HSE06 hybrid DFT predicts that In incorporated on the Sn sublattice (site 2 of 2) in Sn3Mg in I4/mmm, No. 139 (site fraction 1/24) has an energy of substitution of -0.2 eV.
HSE06 hybrid DFT gives Zr incorporated on the Cu sublattice in chalcopyrite InCuS2 (site fraction 1/8) (remark: doubtful: the moment doesn't fit the electron count, so bands are partly filled on this k-mesh) a calculated width of the largest electronic gap close to EF of 0.866 eV, a calculated HOMO-LUMO energy gap ΔEHL of 0.000 eV, a total spin magnetic moment of the cell of 2.25 μ_B and a maximum local spin moment of 1.051 μ_B. In the lab, undoped InCuS2 (chalcopyrite, I-42d) shows a band gap of 1.5 eV.
vdW-DF3-opt1 gives Cu2ZnAlTe4 in I-42m a density of states within about 0.4 eV of the Fermi energy of 0.445 states/eV per atom.
GGA-PBEsol predicts that the NiTiHfSi2(100) surface in I-4m2, No. 119 (9.5 Å thin film) has a surface energy σ of 1.8 J/m2.